DFT results

At the DFT (PBE) level, the (11-20) surface of Cd2ZnS2Se in P3m1 (6.2 Å film) shows an ionization potential of 5.8 eV.
At the DFT (PBE) level, the (001) facet of titanium(IV) oxide-II in Pbcn (4.9 Å film) shows an E_surf of 0.8 J m-2. As measured, TiO2 (rutile, P42/mnm) has a mean surface energy of 2.2 J/m² (anhydrous surface).
According to r2SCAN+SOC, a neutral C self-interstitial (Cᵢ) in MoWC₂ in Pmm2 (32-atom cell) has a D(E) averaged from about 0.4 eV below to about 0.4 eV above E_F of 0.189 states/eV per atom.
At the DFT (PBEsol) level, TiVHf₂Si₄ in Pm shows a unit cell dimension a of 5.052 angstrom, a b lattice parameter of 3.683 angstrom and a c of 6.577 angstrom.
At the MACE-MPA-0 (machine-learned potential) level, SiGeO₄ in F-43m shows an alloy formation enthalpy from the Fd-3m parent compounds SiO₂ and GeO₂ of 2.545 meV/atom.
According to PET-OMAD-S (machine-learned potential), strontium boride in Pm-3m has a V/N of 10 A^3/atom.
According to SCAN, SnGeSi₄O₁₂ in C2 has a calculated band gap of 4.2 eV.
At the DFT (PBEsol) level, Hg₄Sn₂Cd₂Te₇S in I4/mmm shows a V/N of 27 A^3/atom.
At the DFT (PBE) level, the (110) facet of Zn₂AuV in P4/mmm (3.9 Å film) shows a calculated band gap of 0.0 eV.
At the DFT (LDA) level, the (100) facet of Zn₅S₄Se in Imm2 (3.8 Å film) (remark: doubtful: it includes the strain energy of another functional's geometry) shows an E_surf of 0.5 J m-2.
At the PBE+D4 level, a neutral Ga-on-In antisite (next to 1 In and 3 Se) in In2Ga2S3Se in P3m1 (under +1.5% of biaxial strain in the (0001) plane, 32-atom cell, from the pure elements) (remark: doubtful: it includes the strain energy of another functional's geometry) shows a formation energy E_f of -0.2 eV.
At the vdW-DF-cx level, the neutral Sr vacancy (V_Sr) in MgCu2-type Al₂Sr in Fd-3m (48-atom cell) (remark: doubtful: the average over energy may be far from the value at the Fermi level itself, and can even change the other way) shows a D(E) averaged from about 0.4 eV below to about 0.4 eV above E_F of 0.553 states/eV per atom.
According to DFT (r2SCAN), the (010) surface of ZrTi7N4 in Amm2 (10.5 Å film) has an E_surf of 2.4 J m-2.
According to RPBE+D3, the (100) facet of Be₂CaGe₂ in P4/nmm (5.9 Å film) (remark: doubtful) has a D(E) averaged from about 0.2 eV below to about 0.2 eV above E_F of 0.452 states/eV per atom.
At the DFT (r2SCAN) level, an Al-for-Si substitution (Al_Si) in 3C-carborundum in F-43m (1 in 27) (remark: doubtful: the moment doesn't fit the electron count, so bands are partly filled on this k-mesh) shows a net magnetic moment of the simulation cell (spin only) of 0.778 μB and a maximum local spin moment of 0.047 μB.
According to optB88-vdW, the neutral Se vacancy (V_Se) (site 3 of 3) in WMoSSe₃ in P3m1 (24-atom cell, from the pure elements) (remark: doubtful: it includes the strain energy of another functional's geometry) has a formation energy E_f of 2.5 eV.
According to DFT (PBEsol), the (010) surface of SnGe3Te4 in Cm (8.4 Å film) has a calculated minimum direct band gap of 0.503 eV.
According to rSCAN, Hf₅C₂N₃ in C2/m has a D(E) averaged from about 0.4 eV below to about 0.4 eV above E_F of 0.228 states/eV per atom.
At the DFT (LDA) level, the neutral As vacancy (V_As) in MgCaAsBr in Pmm2 (32-atom cell) (remark: doubtful: a missing or small moment may come from starting with too little spin, or none) shows a calculated max. energy gap near E_F of 0.882 eV and a calculated gap between the highest occupied and lowest unoccupied levels of 0.000 eV.
At the SCAN level, diantimony trisulfide in C2/m (remark: doubtful: it includes the strain energy of another functional's geometry) shows a formation energy of -0.2 eV atom⁻¹. Experimentally, Sb2S3 (amorphous) has a formation enthalpy of -151 kJ/mol (298 K, orange form).
At the HSE06@PBE level, the (001) facet of rock-salt yttrium(III) nitride in Fm-3m (9.7 Å film) shows an ionization potential of 3.9 eV.
According to DFT (LDA), a (110) thin film of lead monoselenide (about 13 Å thick, with Cd for the outermost Pb) has an E_vac − E_CBM of 5.2 eV.
According to optB88-vdW, CdSnAs2 in R-3m has a V/N of 24 A^3/atom.
At the DFT (r2SCAN) level, Zn₁₇LuY in R3m shows a V/N of 15 A^3/atom.
At the rev-vdW-DF2 level, a neutral Mo self-interstitial (Moᵢ) in Mo₂S₃Se in P3m1 (24-atom cell, from the pure elements) shows a formation energy E_f of 2.8 eV.
At the optB88-vdW level, a two-dimensional structure of PtPBr in P3m1 (2 layers) (remark: doubtful) shows an ionization potential of 5.6 eV.
At the DFT (PBEsol) level, the (010) facet of Re₄KRbAs₄ in C2/m (7.9 Å film) (remark: doubtful: it includes the strain energy of another functional's geometry) shows an E_surf of 1.4 J m-2.
According to RPBE, Nb substituting for Ta in TaSi3C4 in P3m1 (1 in 4) has a D(E) averaged from about 0.4 eV below to about 0.4 eV above E_F of 0.233 states/eV per atom.
According to DFT (PBEsol), a neutral Al vacancy (next to 4 As) in Al4PAs3 in Pmm2 (under -2.4% of biaxial strain in the (001) plane, 32-atom cell) has an average outward movement of the atoms coordinating the defect site of -0.312 angstrom and a largest host-atom relaxation distance of 0.382 angstrom.
At the DFT (PBE) level, the (11-20) facet of Al₂Ga₂N₃P in P3m1 (5.0 Å film) shows a mean distance to the closest neighbouring atom of 1.928 angstrom, a distance between the top and bottom atomic planes of the slab of 4.467 angstrom and a minimum nearest-neighbour distance of 1.811 angstrom.
At the DFT (PBEsol) level, a (110) film of HgSe (about 9 Å thick, with S for the outermost Se) shows an ionization potential of 5.5 eV.
According to DFT (PBE), Ga₅P₃As₂ in Cm has a unit cell dimension a of 6.860 angstrom, a b lattice parameter of 3.963 angstrom, a c of 16.35 angstrom, a ρ_calc of 4.464 g/cc, a mean distance to the closest neighbouring atom of 2.408 angstrom and an average distance from P to its 4 nearest neighbors of 2.407 angstrom.